Computed values

[RPBE] Mo transport along the (20-21)/[1-210] symmetric tilt grain boundary in hexagonal close-packed Ru (remark: the same calculation in r2SCAN missed its lab check): segregation energy from its most stable site in bulk Ru (negative if bound) = -0.19 eV